Relaxed structures from a DFT study of B at the coincidence interface of Cu(111) with Ta-terminated rock-salt TaN(111)

They can include metastable forms and reference structures, such as a clean host or a free molecule. Learned potentials proposed many of the starting structures, and made any amorphous part.

A periodic cell (BCu90N27Ta36), relaxed in r2SCAN with the first 31 atoms held:
154
Lattice="8.849 2.1896 0 -6.3207 6.5687 0 -0.1344 -0.0832 24.7872" pbc="T T T"
N 7.215 2.768 20.003
N 2.068 4.055 20.027
N 5.17 4.877 20.002
N -0.067 6.263 20.035
N 3.069 7.155 19.972
N 1.239 1.227 20.11
N 4.241 1.917 20.127
N -2.952 5.534 20.111
N -0.879 3.367 20.163
Ta 1.726 5.855 21.244
Ta 2.958 0.715 21.276
Ta 5.993 1.456 21.348
Ta 3.802 3.659 21.331
Ta 0.859 2.966 21.392
Ta -4.254 4.325 21.374
Ta -1.238 5.134 21.383
Ta -6.3 6.526 21.372
Ta -2.135 2.138 21.494
Cu 2.815 2.217 23.488
Cu 1.881 4.418 23.471
Cu -4.516 6.466 23.514
Cu 0.386 6.465 23.469
Cu 2.893 6.743 23.49
Cu -1.986 6.762 23.5
Cu 0.352 1.827 23.629
Cu 7.64 2.165 23.6
Cu 5.226 2.514 23.591
Cu -0.539 4.129 23.614
Cu -2.955 4.54 23.603
Cu 4.375 4.782 23.573
Cu -2.065 2.259 23.967
Cu 3.141 3.767 0.811
Cu -0.705 5.894 0.817
Cu 1.825 5.937 0.802
Cu 3.052 8.162 0.83
Cu 1.855 1.526 0.897
Cu 4.322 1.566 0.882
Cu 0.648 3.675 0.911
Cu -3.205 5.971 0.901
Cu 4.375 6.04 0.888
Cu 0.463 8.095 0.889
Cu -0.695 1.51 1.041
Cu -1.926 3.791 1.05
Cu 5.581 3.775 1.015
Cu 0.547 5.187 2.915
Cu 3.071 5.196 2.898
Cu 1.8 7.378 2.909
Cu 0.575 0.8 3.01
Cu 3.079 0.81 3.013
Cu -0.689 3.005 3.023
Cu 1.841 2.991 2.971
Cu 4.321 2.99 2.986
Cu 6.856 2.982 3.005
Cu -4.517 5.217 2.966
Cu -1.982 5.222 3.02
Cu 5.589 5.215 3.011
Cu -0.738 7.359 2.96
Cu 5.576 2.231 5.031
Cu 8.116 2.232 5.028
Cu -1.996 2.257 5.033
Cu 4.302 4.449 5.015
Cu 1.799 4.451 4.998
Cu 0.519 6.616 5.013
Cu 3.042 6.637 4.993
Cu 0.55 2.25 5.058
Cu 3.059 2.249 5.089
Cu -3.272 4.464 5.058
Cu -0.726 4.46 5.052
Cu -4.519 6.63 5.108
Cu -2.003 6.633 5.117
Cu 5.545 3.678 7.022
Cu -0.745 1.472 7.06
Cu -2.005 3.717 7.075
Cu 0.549 3.723 7.07
Cu 3.021 3.715 7.121
Cu 1.765 5.892 7.093
Cu 4.264 5.909 7.054
Cu 0.498 8.032 7.081
Cu 3.034 8.056 7.131
Cu 1.775 1.51 7.191
Cu 4.301 1.508 7.18
Cu -3.275 5.873 7.231
Cu -0.77 5.883 7.201
Cu -0.667 2.93 8.996
Cu 6.755 2.916 9.043
Cu 5.505 5.143 8.959
Cu 0.476 0.675 9.213
Cu 4.213 3.023 9.182
Cu 0.532 5.161 9.202
Cu 3.016 5.195 9.207
Cu 1.714 7.324 9.214
Cu 3.039 0.763 9.277
Cu 1.735 2.969 9.273
Cu -4.557 5.103 9.262
Cu -0.793 7.355 9.305
Cu -2.025 5.031 9.415
Cu -2.007 2.337 10.797
Cu 0.415 1.927 11.295
Cu 7.666 2.228 11.286
Cu 5.274 2.6 11.298
Cu -0.403 4.195 11.269
Cu 4.577 5.128 11.29
Cu -4.441 6.501 11.333
Cu 2.901 2.225 11.365
Cu 2.059 4.481 11.381
Cu -2.001 6.516 11.402
Cu 0.422 6.517 11.396
Cu 2.875 6.858 11.387
B -2.425 4.244 11.697
Ta -1.895 2.384 13.285
Ta -3.979 4.605 13.364
Ta 0.239 0.179 13.451
Ta 6.014 1.536 13.524
Ta 1.041 3.082 13.535
Ta 3.939 3.749 13.506
Ta 3.124 0.887 13.576
Ta -1.114 5.256 13.556
Ta 1.845 5.954 13.644
N 5.73 3.371 14.631
N 3.679 5.549 14.671
N 1.478 7.796 14.682
N -0.313 1.839 14.761
N -2.393 3.973 14.777
N -4.484 6.194 14.822
N 2.635 2.506 14.936
N 0.466 4.646 14.944
N -1.594 6.9 14.955
Ta 2.328 4.347 16.013
Ta 0.239 6.508 16.014
Ta 4.48 2.185 16.125
Ta 7.257 2.789 16.125
Ta 5.186 4.919 16.12
Ta 3.04 7.117 16.129
Ta 1.241 1.208 16.197
Ta -0.847 3.373 16.221
Ta -2.941 5.572 16.215
N 3.115 0.887 17.188
N 1.044 3.063 17.264
N -1.091 5.274 17.259
N 3.77 3.757 17.482
N 1.73 5.865 17.516
N -0.298 7.985 17.483
N -0.017 -0.036 17.597
N -2.116 2.154 17.639
N -4.229 4.338 17.585
Ta -0.277 1.835 18.702
Ta 2.54 2.347 18.711
Ta 5.414 3.094 18.721
Ta -2.367 4.006 18.701
Ta 0.351 4.539 18.704
Ta -4.464 6.222 18.663
Ta -1.755 6.794 18.703
Ta 3.377 5.33 18.886
Ta 1.257 7.528 18.892

A periodic cell (BCu90N27Ta36), relaxed in r2SCAN with the first 31 atoms held:
154
Lattice="8.849 2.1896 0 -6.3207 6.5687 0 -0.1344 -0.0832 24.7872" pbc="T T T"
N 7.215 2.768 20.003
N 2.068 4.055 20.027
N 5.17 4.877 20.002
N -0.067 6.263 20.035
N 3.069 7.155 19.972
N 1.239 1.227 20.11
N 4.241 1.917 20.127
N -2.952 5.534 20.111
N -0.879 3.367 20.163
Ta 1.726 5.855 21.244
Ta 2.958 0.715 21.276
Ta 5.993 1.456 21.348
Ta 3.802 3.659 21.331
Ta 0.859 2.966 21.392
Ta -4.254 4.325 21.374
Ta -1.238 5.134 21.383
Ta -6.3 6.526 21.372
Ta -2.135 2.138 21.494
Cu 2.815 2.217 23.488
Cu 1.881 4.418 23.471
Cu -4.516 6.466 23.514
Cu 0.386 6.465 23.469
Cu 2.893 6.743 23.49
Cu -1.986 6.762 23.5
Cu 0.352 1.827 23.629
Cu 7.64 2.165 23.6
Cu 5.226 2.514 23.591
Cu -0.539 4.129 23.614
Cu -2.955 4.54 23.603
Cu 4.375 4.782 23.573
Cu -2.065 2.259 23.967
Cu 3.191 3.785 0.809
Cu -0.654 5.916 0.828
Cu -5.751 5.992 0.822
Cu 1.875 5.954 0.802
Cu 1.901 1.548 0.892
Cu 4.374 1.587 0.891
Cu 0.697 3.697 0.904
Cu -3.155 5.997 0.894
Cu 4.429 6.061 0.882
Cu 0.514 8.112 0.903
Cu -0.654 1.532 1.034
Cu -1.875 3.813 1.041
Cu 5.627 3.788 1.029
Cu 0.637 5.219 2.918
Cu 3.161 5.227 2.903
Cu 1.89 7.409 2.905
Cu 0.655 0.837 2.993
Cu 3.164 0.85 3.011
Cu -0.611 3.038 3.01
Cu 1.928 3.028 2.967
Cu 4.401 3.022 3.006
Cu 6.935 3.012 3.015
Cu 5.671 5.248 3.014
Cu -4.431 5.252 2.955
Cu -1.898 5.258 3.014
Cu -0.654 7.394 2.975
Cu -1.887 2.301 5.032
Cu 0.67 2.303 5.036
Cu 8.236 2.279 5.018
Cu -0.602 4.501 5.036
Cu 1.929 4.489 5.018
Cu 4.418 4.489 5.041
Cu 0.649 6.663 5.003
Cu 3.164 6.679 4.991
Cu 3.18 2.297 5.114
Cu 5.687 2.283 5.058
Cu -3.155 4.509 5.051
Cu -4.406 6.68 5.083
Cu -1.884 6.687 5.115
Cu -0.578 1.556 7.025
Cu -1.85 3.776 7.059
Cu 0.701 3.764 7.087
Cu 5.686 3.756 7.07
Cu -5.668 5.917 7.116
Cu -0.586 5.947 7.137
Cu 1.924 5.931 7.099
Cu 4.407 5.961 7.062
Cu 0.66 8.089 7.058
Cu 1.927 1.56 7.171
Cu 4.462 1.576 7.235
Cu 3.2 3.74 7.205
Cu -3.14 5.939 7.189
Cu -0.545 2.986 9.046
Cu 7.011 2.986 8.957
Cu 5.687 5.306 8.994
Cu 0.65 0.731 9.17
Cu -1.775 5.237 9.211
Cu 0.7 5.174 9.22
Cu 3.165 5.224 9.21
Cu 1.894 7.368 9.212
Cu 3.193 0.833 9.272
Cu 1.914 2.982 9.296
Cu -4.396 5.173 9.271
Cu -0.56 7.42 9.27
Cu 4.555 3.075 9.429
Cu -1.996 2.259 10.805
Cu 0.421 1.85 11.287
Cu 7.397 2.163 11.276
Cu -0.409 4.132 11.278
Cu -2.823 4.566 11.291
Cu 4.469 4.895 11.29
Cu -1.834 6.82 11.349
Cu 3.204 2.337 11.376
Cu 2.038 4.455 11.397
Cu 0.508 6.4 11.395
Cu -4.343 6.566 11.35
Cu 2.964 6.887 11.395
B 5.437 3.11 11.735
Ta -2.049 2.303 13.303
Ta 0.121 0.133 13.445
Ta 5.884 1.563 13.422
Ta 0.991 3.048 13.505
Ta 3.886 3.695 13.539
Ta -4.146 4.511 13.501
Ta -1.193 5.265 13.5
Ta 3.046 0.855 13.563
Ta 1.78 5.938 13.677
N -0.382 1.834 14.712
N 5.64 3.299 14.738
N -2.432 3.953 14.735
N 1.341 7.79 14.685
N 0.344 4.609 14.848
N 3.604 5.461 14.824
N -4.549 6.194 14.781
N 2.591 2.488 14.938
N -1.632 6.896 14.929
Ta 2.167 4.323 15.959
Ta 0.207 6.448 15.983
Ta 3.021 7.186 16.132
Ta 1.178 1.198 16.153
Ta 4.426 2.145 16.209
Ta 7.267 2.795 16.152
Ta -0.906 3.366 16.184
Ta 5.244 4.944 16.176
Ta -2.972 5.555 16.163
N 3.044 0.846 17.17
N -1.136 5.269 17.244
N 0.993 3.036 17.263
N 3.727 3.812 17.403
N 1.728 5.873 17.491
N -0.276 7.961 17.462
N -0.012 -0.03 17.625
N -4.251 4.357 17.573
N -2.105 2.144 17.683
Ta -0.275 1.84 18.719
Ta 2.561 2.372 18.688
Ta 5.374 3.089 18.683
Ta -2.371 4.006 18.705
Ta 0.336 4.545 18.688
Ta -4.457 6.226 18.679
Ta -1.761 6.811 18.689
Ta 3.373 5.318 18.872
Ta 1.248 7.531 18.908

A periodic cell (BCu90N27Ta36), relaxed in r2SCAN with the first 31 atoms held:
154
Lattice="8.849 2.1896 0 -6.3207 6.5687 0 -0.1344 -0.0832 24.7872" pbc="T T T"
N 7.215 2.768 20.003
N 2.068 4.055 20.027
N 5.17 4.877 20.002
N -0.067 6.263 20.035
N 3.069 7.155 19.972
N 1.239 1.227 20.11
N 4.241 1.917 20.127
N -2.952 5.534 20.111
N -0.879 3.367 20.163
Ta 1.726 5.855 21.244
Ta 2.958 0.715 21.276
Ta 5.993 1.456 21.348
Ta 3.802 3.659 21.331
Ta 0.859 2.966 21.392
Ta -4.254 4.325 21.374
Ta -1.238 5.134 21.383
Ta -6.3 6.526 21.372
Ta -2.135 2.138 21.494
Cu 2.815 2.217 23.488
Cu 1.881 4.418 23.471
Cu -4.516 6.466 23.514
Cu 0.386 6.465 23.469
Cu 2.893 6.743 23.49
Cu -1.986 6.762 23.5
Cu 0.352 1.827 23.629
Cu 7.64 2.165 23.6
Cu 5.226 2.514 23.591
Cu -0.539 4.129 23.614
Cu -2.955 4.54 23.603
Cu 4.375 4.782 23.573
Cu -2.065 2.259 23.967
Cu 3.147 3.82 0.822
Cu -0.695 5.947 0.82
Cu -5.791 6.027 0.821
Cu 1.836 5.991 0.802
Cu 1.858 1.584 0.903
Cu 4.327 1.617 0.886
Cu 0.657 3.733 0.918
Cu -3.196 6.027 0.893
Cu 4.387 6.094 0.877
Cu 0.469 8.15 0.897
Cu -0.688 1.566 1.05
Cu -1.915 3.838 1.035
Cu 5.583 3.822 1.023
Cu 0.565 5.282 2.911
Cu 3.09 5.293 2.907
Cu 1.819 7.473 2.91
Cu 0.587 0.893 3.018
Cu 3.087 0.905 3.014
Cu -0.676 3.093 3.021
Cu 1.855 3.085 2.983
Cu 4.328 3.08 3.003
Cu 6.867 3.068 3.022
Cu -4.506 5.31 2.956
Cu -1.97 5.31 2.998
Cu 5.604 5.301 3.004
Cu -0.727 7.454 2.965
Cu -1.978 2.376 5.037
Cu 8.145 2.364 5.048
Cu -3.26 4.59 5.034
Cu -0.703 4.584 5.026
Cu 1.824 4.582 5.004
Cu 4.321 4.581 5.028
Cu 0.552 6.75 4.997
Cu 3.067 6.778 5.013
Cu 0.569 2.377 5.069
Cu 3.073 2.375 5.115
Cu 5.59 2.364 5.053
Cu -4.509 6.764 5.115
Cu -1.984 6.764 5.09
Cu -2.002 3.884 7.03
Cu -0.714 1.64 7.082
Cu 0.576 3.883 7.063
Cu 3.054 3.873 7.135
Cu 5.56 3.864 7.056
Cu -0.7 6.055 7.119
Cu 1.813 6.056 7.101
Cu 4.299 6.079 7.084
Cu 0.544 8.188 7.063
Cu 1.785 1.669 7.238
Cu 4.336 1.665 7.197
Cu -5.776 6.067 7.213
Cu -3.256 6.054 7.175
Cu 6.778 3.054 8.989
Cu -0.715 3.179 8.961
Cu 5.584 5.383 9.05
Cu 4.249 3.198 9.219
Cu 0.576 5.322 9.216
Cu -1.904 5.367 9.168
Cu 3.071 5.373 9.223
Cu 1.795 7.493 9.214
Cu 3.051 0.943 9.28
Cu 1.756 3.167 9.258
Cu -4.489 5.32 9.294
Cu -0.705 7.531 9.28
Cu 0.439 1.016 9.497
Cu -1.902 2.293 10.795
Cu 7.708 2.218 11.297
Cu 5.302 2.614 11.314
Cu -0.195 3.942 11.273
Cu -2.698 4.588 11.287
Cu 4.542 4.948 11.303
Cu 2.799 2.33 11.362
Cu 2.107 4.596 11.401
Cu 0.427 6.487 11.4
Cu -4.522 6.682 11.391
Cu -1.948 6.883 11.366
Cu 2.979 6.88 11.401
B -0.012 1.791 11.717
Ta -1.912 2.301 13.284
Ta 0.203 0.149 13.5
Ta 1.019 2.983 13.483
Ta 3.904 3.671 13.495
Ta -4.072 4.545 13.46
Ta -1.118 5.226 13.492
Ta 3.118 0.841 13.578
Ta 6.019 1.51 13.553
Ta 1.811 5.936 13.673
N 5.683 3.347 14.657
N -2.38 3.941 14.729
N 3.651 5.448 14.679
N -0.332 1.807 14.79
N -4.491 6.185 14.835
N 1.463 7.784 14.782
N 2.639 2.485 14.946
N 0.433 4.585 14.887
N -1.613 6.854 14.923
Ta 2.278 4.327 15.983
Ta 0.197 6.45 15.978
Ta 5.207 4.941 16.135
Ta 3.089 7.082 16.13
Ta 1.265 1.208 16.225
Ta 4.48 2.146 16.153
Ta 7.202 2.8 16.156
Ta -0.868 3.356 16.207
Ta -2.949 5.514 16.184
N 3.124 0.835 17.185
N 1.029 3.057 17.268
N -1.105 5.256 17.262
N 3.765 3.763 17.448
N 1.73 5.865 17.489
N -0.282 7.939 17.474
N -4.222 4.338 17.619
N -6.347 6.513 17.552
N -2.122 2.163 17.668
Ta -0.275 1.824 18.702
Ta 2.549 2.345 18.699
Ta 5.415 3.071 18.7
Ta -2.366 4.006 18.712
Ta 0.358 4.532 18.701
Ta -4.476 6.227 18.665
Ta -1.75 6.797 18.709
Ta 3.38 5.319 18.884
Ta 1.257 7.523 18.892

A periodic cell (BCu91N27Ta36), relaxed in r2SCAN with the first 31 atoms held:
155
Lattice="8.849 2.1896 0 -6.3207 6.5687 0 -0.1344 -0.0832 24.7872" pbc="T T T"
N 7.215 2.768 20.003
N 2.068 4.055 20.027
N 5.17 4.877 20.002
N -0.067 6.263 20.035
N 3.069 7.155 19.972
N 1.239 1.227 20.11
N 4.241 1.917 20.127
N -2.952 5.534 20.111
N -0.879 3.367 20.163
Ta 1.726 5.855 21.244
Ta 2.958 0.715 21.276
Ta 5.993 1.456 21.348
Ta 3.802 3.659 21.331
Ta 0.859 2.966 21.392
Ta -4.254 4.325 21.374
Ta -1.238 5.134 21.383
Ta -6.3 6.526 21.372
Ta -2.135 2.138 21.494
Cu 2.815 2.217 23.488
Cu 1.881 4.418 23.471
Cu -4.516 6.466 23.514
Cu 0.386 6.465 23.469
Cu 2.893 6.743 23.49
Cu -1.986 6.762 23.5
Cu 0.352 1.827 23.629
Cu 7.64 2.165 23.6
Cu 5.226 2.514 23.591
Cu -0.539 4.129 23.614
Cu -2.955 4.54 23.603
Cu 4.375 4.782 23.573
Cu -2.065 2.259 23.967
Cu 3.113 3.803 0.807
Cu -0.722 5.926 0.803
Cu 1.804 5.976 0.788
Cu 3.029 8.207 0.801
Cu 1.832 1.57 0.891
Cu 4.296 1.603 0.865
Cu 0.627 3.716 0.914
Cu -3.221 6.012 0.876
Cu 4.351 6.082 0.86
Cu 0.431 8.135 0.866
Cu -0.717 1.55 1.033
Cu -1.946 3.823 1.026
Cu 5.544 3.816 0.989
Cu -4.555 5.288 2.911
Cu 0.518 5.256 2.9
Cu 3.032 5.26 2.873
Cu -0.771 7.425 2.929
Cu 1.763 7.453 2.866
Cu 0.536 0.873 2.984
Cu 3.044 0.88 2.979
Cu 4.277 3.05 2.963
Cu -0.726 3.067 3.004
Cu 1.804 3.058 2.973
Cu 6.802 3.051 2.968
Cu -2.013 5.287 2.971
Cu 5.545 5.277 2.969
Cu 2.99 6.734 4.923
Cu -2.06 2.342 4.991
Cu 0.494 2.34 5.05
Cu 5.519 2.319 5.003
Cu 8.042 2.344 4.967
Cu -0.767 4.547 5.004
Cu 1.75 4.54 4.997
Cu 4.243 4.528 4.974
Cu -3.32 4.554 4.977
Cu -4.572 6.731 5.034
Cu -2.042 6.732 5.043
Cu 0.488 6.72 4.973
Cu 3.006 2.338 5.082
Cu -0.836 1.603 7.038
Cu -2.072 3.818 6.992
Cu 5.468 3.778 6.992
Cu 4.199 6.017 6.951
Cu 2.915 8.212 6.984
Cu 0.475 3.82 7.07
Cu 2.956 3.82 7.128
Cu -3.329 6.01 7.069
Cu -0.782 6.011 7.071
Cu 1.727 6.018 7.061
Cu 0.431 8.162 7.058
Cu 1.708 1.613 7.176
Cu 4.241 1.611 7.162
Cu -4.761 5.339 8.922
Cu 5.412 5.268 8.888
Cu -0.821 3.048 9.01
Cu 6.661 3.04 9.047
Cu -2.012 5.253 9.064
Cu 0.494 5.288 9.131
Cu 0.354 0.851 9.173
Cu 4.144 3.112 9.193
Cu 2.95 5.333 9.189
Cu 1.634 7.468 9.2
Cu 2.969 0.86 9.261
Cu 1.638 3.071 9.277
Cu -0.845 7.449 9.259
Cu -3.601 4.625 10.725
Cu -2.236 2.406 10.86
Cu -0.488 4.332 11.124
Cu 4.239 4.712 11.249
Cu 0.257 2.074 11.296
Cu 7.639 2.325 11.303
Cu 5.219 2.41 11.293
Cu -4.603 6.712 11.303
Cu 2.82 2.333 11.394
Cu 1.854 4.542 11.378
Cu -2.045 6.492 11.372
Cu 0.388 6.623 11.396
Cu 2.856 6.886 11.376
B -2.228 4.161 11.994
Ta -1.855 2.347 13.371
Ta -3.975 4.553 13.355
Ta 0.237 0.169 13.475
Ta 3.127 0.862 13.575
Ta 6.031 1.516 13.563
Ta 1.058 3.053 13.553
Ta 3.942 3.702 13.577
Ta -1.064 5.242 13.609
Ta 1.861 5.941 13.661
N 5.74 3.347 14.67
N 3.686 5.538 14.695
N 1.497 7.779 14.709
N -0.28 1.819 14.816
N -2.384 3.965 14.847
N -4.459 6.157 14.82
N 2.631 2.472 14.957
N 0.495 4.611 14.973
N -1.596 6.896 14.973
Ta 2.337 4.324 16.03
Ta 0.239 6.486 16.012
Ta 5.174 4.894 16.147
Ta 3.059 7.119 16.144
Ta 1.269 1.178 16.214
Ta 4.475 2.174 16.151
Ta 7.268 2.769 16.151
Ta -2.936 5.567 16.244
Ta -0.825 3.36 16.264
N 3.13 0.879 17.214
N 1.062 3.042 17.282
N -1.08 5.268 17.275
N 3.764 3.747 17.508
N 1.737 5.861 17.517
N -0.29 7.968 17.483
N -0.018 -0.04 17.61
N -2.119 2.149 17.638
N -4.224 4.324 17.595
Ta -0.282 1.833 18.709
Ta 2.543 2.337 18.726
Ta 5.422 3.088 18.721
Ta -2.366 4 18.707
Ta 0.359 4.533 18.714
Ta -4.469 6.213 18.669
Ta -1.745 6.785 18.714
Ta 3.38 5.327 18.897
Ta 1.257 7.527 18.899

A periodic cell (BCu90N27Ta36), relaxed in r2SCAN with the first 31 atoms held:
154
Lattice="8.849 2.1896 0 -6.3207 6.5687 0 -0.1344 -0.0832 24.7872" pbc="T T T"
N 7.215 2.768 20.003
N 2.068 4.055 20.027
N 5.17 4.877 20.002
N -0.067 6.263 20.035
N 3.069 7.155 19.972
N 1.239 1.227 20.11
N 4.241 1.917 20.127
N -2.952 5.534 20.111
N -0.879 3.367 20.163
Ta 1.726 5.855 21.244
Ta 2.958 0.715 21.276
Ta 5.993 1.456 21.348
Ta 3.802 3.659 21.331
Ta 0.859 2.966 21.392
Ta -4.254 4.325 21.374
Ta -1.238 5.134 21.383
Ta -6.3 6.526 21.372
Ta -2.135 2.138 21.494
Cu 2.815 2.217 23.488
Cu 1.881 4.418 23.471
Cu -4.516 6.466 23.514
Cu 0.386 6.465 23.469
Cu 2.893 6.743 23.49
Cu -1.986 6.762 23.5
Cu 0.352 1.827 23.629
Cu 7.64 2.165 23.6
Cu 5.226 2.514 23.591
Cu -0.539 4.129 23.614
Cu -2.955 4.54 23.603
Cu 4.375 4.782 23.573
Cu -2.065 2.259 23.967
Cu 3.143 3.795 0.815
Cu -0.701 5.922 0.818
Cu 1.829 5.965 0.802
Cu 3.055 8.19 0.823
Cu 1.856 1.558 0.893
Cu 4.324 1.594 0.88
Cu 0.65 3.707 0.914
Cu -3.202 6 0.891
Cu 4.379 6.066 0.882
Cu 0.466 8.124 0.891
Cu -0.695 1.539 1.042
Cu -1.922 3.815 1.04
Cu 5.581 3.802 1.019
Cu 0.554 5.239 2.913
Cu 3.078 5.245 2.906
Cu 1.81 7.43 2.908
Cu 0.578 0.853 3
Cu 3.083 0.862 2.996
Cu 1.844 3.043 2.972
Cu 4.324 3.038 2.99
Cu 6.859 3.03 3.014
Cu -0.688 3.05 3.022
Cu -4.511 5.263 2.957
Cu -1.981 5.266 3.004
Cu 5.594 5.261 3.011
Cu -0.733 7.411 2.958
Cu -1.991 2.321 5.045
Cu 5.582 2.307 5.044
Cu 8.133 2.314 5.034
Cu -0.72 4.524 5.035
Cu 1.804 4.518 5.006
Cu 4.311 4.514 5.027
Cu 0.54 6.694 4.997
Cu 3.058 6.703 5.001
Cu 0.552 2.322 5.058
Cu 3.064 2.318 5.081
Cu -3.267 4.522 5.058
Cu -4.519 6.701 5.072
Cu -1.998 6.706 5.077
Cu -0.724 1.592 7.092
Cu -1.997 3.8 7.08
Cu 0.542 3.802 7.087
Cu 3.035 3.79 7.123
Cu 5.558 3.78 7.061
Cu -3.295 5.978 7.149
Cu -0.726 5.992 7.105
Cu 1.792 5.967 7.091
Cu 4.281 5.97 7.099
Cu 0.534 8.134 7.065
Cu 3.054 8.136 7.128
Cu 1.785 1.587 7.159
Cu 4.313 1.592 7.166
Cu 6.807 3.003 9.027
Cu -0.694 3.108 9.102
Cu -1.974 5.315 9.127
Cu 5.57 5.272 9.065
Cu 0.496 0.758 9.197
Cu 1.744 3.037 9.208
Cu 4.254 3.116 9.19
Cu 0.505 5.266 9.184
Cu 1.763 7.385 9.199
Cu -0.736 7.48 9.238
Cu 3.027 0.874 9.262
Cu -4.514 5.164 9.271
Cu 2.985 5.232 9.269
Cu -1.963 2.249 10.874
Cu 0.446 1.983 11.272
Cu 7.751 2.197 11.262
Cu 5.331 2.602 11.298
Cu -2.547 4.511 11.311
Cu 4.444 4.923 11.294
Cu -4.427 6.477 11.349
Cu -1.966 6.877 11.333
Cu 2.883 2.387 11.353
Cu 1.521 4.434 11.368
Cu 0.388 6.577 11.367
Cu 2.886 6.752 11.381
B -0.588 3.663 11.837
Ta -1.965 2.323 13.351
Ta -4.095 4.55 13.443
Ta 0.225 0.129 13.465
Ta 3.104 0.873 13.535
Ta 6.004 1.515 13.527
Ta 3.895 3.703 13.503
Ta -1.086 5.233 13.465
Ta 1.009 3.06 13.565
Ta 1.848 5.965 13.686
N 5.665 3.329 14.666
N -2.382 3.984 14.727
N 3.667 5.473 14.75
N 1.446 7.806 14.725
N -0.334 1.813 14.761
N -4.474 6.193 14.806
N 2.647 2.49 14.942
N 0.401 4.613 14.912
N -1.609 6.896 14.912
Ta 2.257 4.34 15.989
Ta 0.215 6.472 15.991
Ta 7.238 2.799 16.15
Ta 5.239 4.935 16.147
Ta 3.059 7.145 16.126
Ta 1.25 1.192 16.194
Ta 4.474 2.163 16.158
Ta -0.883 3.359 16.204
Ta -2.941 5.541 16.184
N 3.114 0.854 17.174
N 1.019 3.048 17.255
N -1.101 5.264 17.255
N 3.765 3.788 17.441
N 1.74 5.874 17.498
N -0.282 7.956 17.476
N -0.026 -0.033 17.592
N -4.233 4.339 17.587
N -2.106 2.151 17.683
Ta -0.267 1.842 18.714
Ta 2.55 2.353 18.694
Ta 5.406 3.078 18.698
Ta -2.368 4.008 18.709
Ta 0.354 4.536 18.698
Ta -4.467 6.226 18.663
Ta -1.754 6.799 18.704
Ta 3.378 5.324 18.892
Ta 1.253 7.525 18.899
